[r2SCAN] triclinic CaZrF6 (calcium zirconium fluoride) [P-1, No. 2]: formation energy = -4.14 eV per atom
[r2SCAN, of the electrons alone, at long wavelengths] rhombohedral Na3NbO4 (sodium niobium oxide) [R3m, No. 160]: n = 1.724, Δn = 0.030